formula  space group  theory  formation energy [eV/atom]  experimental value
chalcopyrite CuGaTe2  I-42d  PBEsol+D3(BJ)  -0.1  formation enthalpy = -168.2 kJ/mol, or -0.4358 eV/atom